Computed values

[DFT (r2SCAN)] Pt diffusion along the Σ11 symmetric tilt grain boundary of fcc Ir with boundary plane (113) and tilt axis [1-10] (remark: this method missed its lab check): total activation energy for diffusion along [1-10] = 2.64 eV, total activation energy for diffusion along [33-2] = 3.72 eV, change in diffusion activation energy from bulk to boundary (direction of lowest activation energy) = -1.52 eV, ΔQ + E_seg for the direction of lowest activation energy, with ΔQ = Qgb − Q_bulk = -1.69 eV
[rev-vdW-DF2] CH2CHCH2 adsorbed on the Si-terminated (011) surface of MnP-type RhSi (axes b < a < c) with 15.2 Si per nm² adsorbed beforehand, simulation cell of 1.58 nm² in the surface plane (remark: this method missed its lab check on clean surfaces): energy of formation from CH4(g) and H2(g) = 1.94 eV, adsorption energy relative to that on the clean surface (positive = destabilized) = -0.22 eV
[hybrid DFT (HSE06)] alpha-aluminium oxide, Mo at an interstitial site (Mo_i), charge +2, spin 1, about S6 symmetry, nucleus: O with 4 Al at 1.89 to 2.13 Å and 1 Mo at 2.07 Å, 2.07 Å from the atom with the most spin, mean of 6 alike: isotropic ¹⁷O HFCC = 0.20 MHz, anisotropic ¹⁷O hyperfine coupling constant b (A∥ = a + 2b) = -2.37 MHz, ¹⁷O quadrupole coupling constant = 1.44 MHz, EFG asymmetry parameter η = 0.57, site spin magnetisation (Voronoi-cell integration) = 0.066 electrons, p-orbital spin population in the atom's PAW sphere = 0.024 electrons
[rev-vdW-DF2] SiHI2 adsorbed on a PtSi(011) slab (axes b < a < c), Si-terminated and precovered with 6.3 I per nm², simulation cell of 1.58 nm² in the surface plane: net Bader charge of the adsorbate = -0.05 e, adsorption-induced work function shift Δφ = 0.06 eV, highest harmonic wavenumber of the adsorbate = 2164 cm^-1
[LAK on r2SCAN geometries] amorphous Ga-Zn oxide (Ga:Zn = 1:5), O atom (bonded to 4 Zn; 3.23 Å from the defect) at an O vacancy (charge 0; the missing O was bonded to 1 Ga and 3 Zn; nearest metals Ga at 1.5 Å, Zn at 1.6 Å, Zn at 2.7 Å, Zn at 2.8 Å and Zn at 3.1 Å) (remark: such values missed their lab check; a learned potential made the glass): electric quadrupole coupling constant C_Q of the O-17 nucleus = -1.73 MHz
[ωB97X-D3(BJ)] post-reaction complex of the ligand exchange WH2F4 + AlH3 → WH3F3 + AlH2F in the gas phase, singlet state: entropy difference ΔS vs. free reactants (298 K, 1 bar) = -155.0 J/(mol K), length of the extra fluorine-aluminum bond connecting the two reaction partners = 1.81 Å, Mayer bond order for the additional inter-reactant F-Al bond = 0.62, q_Hirshfeld (first reactant fragment) = -0.06 e
[HSE06 on r2SCAN geometries] low-density amorphous InGaZnO4 (5.24 g/cm³), O atom (bonded to 2 Ga and 1 Zn; to 1 In, 2 Ga and 1 Zn without the defect; 2.51 Å from the defect) at an O vacancy with one H 2.5 Å away (charge -1; as H on metal; the missing O was bonded to 1 In and 2 Zn; the metals nearest to the vacant site are Zn at 1.2 Å, In at 1.9 Å, Zn at 2.8 Å, Ga at 3.1 Å and Ga at 3.4 Å) (remark: such values missed their lab check; a learned potential made the glass; metals trap two of the electrons, and in HSE06 such forms are almost never as stable as charge +1): electric quadrupole coupling constant C_Q of the O-17 nucleus = 4.10 MHz
[DFT (r2SCAN)] diamond-cubic germanium, As-Si pair (As_Ge–Si_Ge), at the measured lattice, charge +1, C3v symmetry, local vibrational mode: the 2nd highest of 2, mainly a stretch of As-Si: fraction of the mode's kinetic energy localized on the defect's Si atom = 0.78, mode kinetic energy fraction on As at 2.44 Å from the defect's Si = 0.12, fraction of the mode's kinetic energy on a Ge atom 2.41 Å from the defect's Si atom (largest fraction among 3 such atoms) = 0.03, 2nd highest kinetic energy distribution (KED) fraction among the 3 germanium atoms 2.41 Å from the defect's silicon = 0.03, kinetic energy fraction of the mode localised on the 3rd largest contributor of the 3 Ge neighbours at 2.41 Å from the defect Si = 0.03, tilt of the defect Si atom's oscillation direction away from ⟨111⟩ = 0 deg